Simulation summary

| compound | symmetry | theory | result |
|---|---|---|---|
| VAu | P4/mmm | GGA-PBEsol | mean atomic volume 14.9 Å³/atom |
| ZrHfRu2 | P4/mmm | GGA-PBEsol | density of electronic states g(E) within roughly 0.2 eV on either side of the Fermi level 0.267 states/eV per atom; mean Fermi speed 5.312 10⁵ m/s; Voigt–Reuss–Hill shear modulus 95.51 GPa; Hill-averaged Young's modulus 248.2 GPa; c11 381.0 GPa; c12 118.5 GPa |
| LiScPtSn | F-43m | TPSS | mean atomic volume 17.1 Å³/atom |
| L21 TiPd2In | - | r2SCAN-L | mean atomic volume 16.7 Å³/atom |